Calculated properties

According to PBEsol, Co_Sc in L12 Al3Sc (remark: not checked against measurements) has a slope of the formation energy with tensile strain under uniaxial stress along [100] (maximum over orientations) of 46 meV/%.